Calculated properties

[r²SCAN on r²SCAN+rVV10 geometries] 2H-WSe2 (P63/mmc) with P on 1.56% of the Se sites (5.0×10²⁰ cm⁻³), bulk layered crystal, periodic array of neutral dopants, at the undoped r2SCAN+rVV10 lattice (remark: the same calculation in HSE06 missed its lab check): spin-orbit-induced change in the Drude effective mass of the dopant-free host with the same number of holes in rigid bands = -17 %
[harmonic transition-state theory on RPBE//rev-vdW-DF2] cleavage of chlorine from surface-bound SiCl₃F, with SiCl₂F and Cl both staying adsorbed, on tetragonal WSi₂(112) terminated by silicon (remark: DFT didn't follow the whole path; the saddle is mainly another motion than the bond's breaking; the reactant is unbound in this method, so this means little): log10 of the forward rate coefficient in s⁻¹ at 200 °C = 5.4, log10 of the forward rate coefficient in s⁻¹ at 300 °C = 6.6, log10 of the forward rate coefficient in s⁻¹ at 400 °C = 7.4